Simulation summary

## rhombohedral bismuth iron oxide, As-for-O substitution, site fraction 1/18
vdW-DF-cx results
net spin magnetic moment per cell: 1 Bohr magnetons
largest atomic spin magnetic moment: 3.605 Bohr magnetons

## ZrAg2In (110) (space group P4mm, no. 99), film 4.5 angstroms in thickness
r²SCAN results
avg. NN distance rNN: 2.843 Å
separation of the film's two opposite outermost atomic planes: 2.763 Å
closest atom–atom distance: 2.809 Å